First-principles data

Pd₇Zn (Fm3̄m, #225); r2SCAN; unscreened intraband plasma energy: 6.15 eV; −ε′/ε″ (633 nm): 0.94; total solar absorptance of an opaque surface: 26 %; visible light transmittance of a 10 nm film: 27 %; average interband dielectric loss factor ε″ over the 800–2500 nm band: 42